Computed values

When β-Si3N4 (+0.75% strain applied along the [0001] axis) is calculated with non-SCC DFTB (tight binding), the minimum optical phonon frequency ω_min at the Γ point (imaginary modes negative) is 132.6 1/cm. We ran vdW-DF-C09 on cubic Cu2AgIn [F-43m] (at the lattice parameters of Li2AgIn) and found that its minimum optical phonon frequency ω_min at the Γ point (imaginary modes negative) is 86.47 1/cm. When cubic MnNiSb [F-43m] (at the lattice parameters of MnPtSb) is calculated with r2SCAN, the minimum optical phonon frequency ω_min at the Γ point (imaginary modes negative) is 131.0 1/cm. We ran PBE on trigonal ordered Mg0.5Zn0.5O [P3m1] (+0.8% strain applied along the [0001] axis) and found that its minimum optical phonon frequency ω_min at the Γ point (imaginary modes negative) is 128.6 1/cm and its direction-averaged optical dielectric constant is 3.767. When GeSi3 [P-4m2] (+2% biaxial strain in the (100) plane, other dimensions held) is calculated with PBEsol, the minimum optical phonon frequency ω_min at the Γ point (imaginary modes negative) is 123.4 1/cm. When monoclinic HfTaO4 [P2_1/c] is calculated with MACE-MPA-0 (machine-learned potential), the minimum optical phonon frequency ω_min at the Γ point (imaginary modes negative) is 53.29 1/cm. We ran PBE on tetragonal Zr2Au [I4/mmm] and found that its minimum optical phonon frequency ω_min at the Γ point (imaginary modes negative) is 86.81 1/cm. When AuInZr2O6 [Pmm2] is calculated with SevenNet-0 (machine-learned potential), the minimum optical phonon frequency ω_min at the Γ point (imaginary modes negative) is -52.09 1/cm. We ran PBEsol on a sheet of Ga2SeS and found that its minimum optical phonon frequency ω_min at the Γ point (imaginary modes negative) is 102.6 1/cm. When Sn2GeSiO8 [P2/m] is calculated with revPBE+D3(BJ), the minimum optical phonon frequency ω_min at the Γ point (imaginary modes negative) is 103.9 1/cm. When trigonal ordered Ge0.5Si0.5C [P3m1] (+1.2% (11-20) biaxial strain) is calculated with GFN1-xTB (tight binding), the minimum optical phonon frequency ω_min at the Γ point (imaginary modes negative) is 182.8 1/cm. When hexagonal ordered Ta0.4Nb0.6N [P-6m2] (-2.25% biaxial strain in (0001), no Poisson relaxation) is calculated with PBE, the minimum optical phonon frequency ω_min at the Γ point (imaginary modes negative) is 95.16 1/cm. We ran PET-OMat-S (machine-learned potential) on monoclinic PdNi3Si4 [Pm] and found that its minimum optical phonon frequency ω_min at the Γ point (imaginary modes negative) is 125.2 1/cm. When rhombohedral VCr2AlO6 [R3] is calculated with SevenNet-0+D3(BJ) (machine-learned potential) (remark: not the ground state), the minimum optical phonon frequency ω_min at the Γ point (imaginary modes negative) is 188.6 1/cm. When trigonal SnSi2Ge3 [P3m1] is calculated with GFN1-xTB (tight binding), the minimum optical phonon frequency ω_min at the Γ point (imaginary modes negative) is 38.76 1/cm. We ran LDA on orthorhombic GeS (+3.6% biaxial strain in (100), no Poisson relaxation) and found that its minimum optical phonon frequency ω_min at the Γ point (imaginary modes negative) is 48.04 1/cm. When tetragonal HfSi5N8 [I-4] is calculated with PET-OMat-S+D3(BJ) (machine-learned potential), the minimum optical phonon frequency ω_min at the Γ point (imaginary modes negative) is 67.46 1/cm. We ran RPBE on a 2D sheet of CoCl2 and found that its minimum optical phonon frequency ω_min at the Γ point (imaginary modes negative) is 142.8 1/cm. When zinc blende GeC [F-43m] (+2.4% strain applied along the [111] axis) is calculated with r2SCAN, the minimum optical phonon frequency ω_min at the Γ point (imaginary modes negative) is 637.8 1/cm, the direction-averaged optical dielectric constant is 7.697, the zero-frequency electronic refractive index (directional average) is 2.774 and the extraordinary minus ordinary refractive index is 0.079. When monoclinic MgZrTa2O8 [P2] is calculated with PBEsol, the minimum optical phonon frequency ω_min at the Γ point (imaginary modes negative) is 101.1 1/cm. When tetragonal ordered W0.5Mo0.5O3 [P4mm] is calculated with PBE, the minimum optical phonon frequency ω_min at the Γ point (imaginary modes negative) is -364.4 1/cm. We ran PET-OMat-S (machine-learned potential) on hexagonal MoFeCdAl9 [P-6m2] and found that its minimum optical phonon frequency ω_min at the Γ point (imaginary modes negative) is -70.41 1/cm. When cubic Laves phase Au2Pb is calculated with PBEsol, the minimum optical phonon frequency ω_min at the Γ point (imaginary modes negative) is -27.27 1/cm. We ran r2SCAN on orthorhombic ordered Sn0.125Si0.875 [Amm2] (+2% (001) biaxial strain) and found that its minimum optical phonon frequency ω_min at the Γ point (imaginary modes negative) is 73.44 1/cm. We ran MACE-MPA-0 (machine-learned potential) on orthorhombic Pt3Cd3Al2 [Pmm2] and found that its minimum optical phonon frequency ω_min at the Γ point (imaginary modes negative) is 44.97 1/cm. When KPb2PCl2 [P-6m2] is calculated with PBE+D3(BJ), the minimum optical phonon frequency ω_min at the Γ point (imaginary modes negative) is 42.17 1/cm. We ran PW91 on MgSiO3 ilmenite and found that its minimum optical phonon frequency ω_min at the Γ point (imaginary modes negative) is 267.2 1/cm. When Ru2RhNi [P3m1] is calculated with PET-OMat-S (machine-learned potential), the minimum optical phonon frequency ω_min at the Γ point (imaginary modes negative) is 114.6 1/cm. When hcp Mg [P6_3/mmc] (+3% (10-10) biaxial strain) is calculated with PBE, the minimum optical phonon frequency ω_min at the Γ point (imaginary modes negative) is 116.5 1/cm. When rhombohedral Zn2SnGeO6 [R3] is calculated with rigid-ion Morse (force field), the minimum optical phonon frequency ω_min at the Γ point (imaginary modes negative) is 139.2 1/cm. We ran PET-OMat-S (machine-learned potential) on BiGaPAs [P3m1] and found that its minimum optical phonon frequency ω_min at the Γ point (imaginary modes negative) is 31.23 1/cm. When hexagonal TaGeC2 [P6_3mc] is calculated with r2SCAN, the minimum optical phonon frequency ω_min at the Γ point (imaginary modes negative) is 52.92 1/cm.